Computed values

r2SCAN+rVV10 gives a T-phase (P42/nmc) HfO$_{2}$ (110) film with 6 layers of metal ions and vacuum on both sides ((a, b, c) = (3.6, 3.6, 5.2) Å for indexing, 2:1 F-for-O exchange on both faces, 1 O replaced per face per 26 Å² cell) (remark: not checked against measurements; it may have no barrier to the lower form; only metastable) a tensile (+) or compressive (−) surface stress along the cell's 5.04 Å axis of 0.79 N/m, a surface stress f$_{⊥}$ (perpendicular to the 5.04 Å cell edge, positive for tension) of 2.57 N/m and a shear surface stress along the 5.04 Å cell edge (absolute value) of 0.19 N/m.